First-principles data

| Compound | Case | Method | Remark | Dopant or impurity segregation energy, bulk Mo substitutional site as zero (negative if trapped) [eV] |
|---|---|---|---|---|
| Si at the [001] Σ13 (510) symmetric tilt grain boundary in bcc Mo | most energetically favourable interstice, solute density of one atom per 0.76 nm² | r2SCAN meta-GGA | this method missed its lab check | -1.05 |